DFT results

La substituting for Mo (site 1 of 2) in delta-MoN (space group P63mc) (1 in 16) was studied in DFT (PBEsol), where its mean density of states in a window of roughly ±0.4 eV centred on EF equals 0.461 states/eV per atom.